DFT results

the fcc Cu Σ27(115)[1-10] symmetric tilt grain boundary with a solute Al atom (one solute atom per 1.00 nm²) was studied in PBEsol (remark: the same calculation in r2SCAN missed its lab check), where its segregation energy at the preferred site with respect to the substitutional position in bulk Cu (negative = exothermic) equals -0.14 eV.